compound, symmetry, case, functional, remark, top zone-centre optical mode [cm-1]
orthorhombic In₃TiAl₂Sb₆, Pmm2, -, SevenNet-0 (machine-learned potential), without LO-TO splitting, 276
trigonal Al₂WO₆, P3̄1m, -2.4% biaxial strain in the (0001) plane, r2SCAN+D3(BJ)-ATM, without LO-TO splitting, 915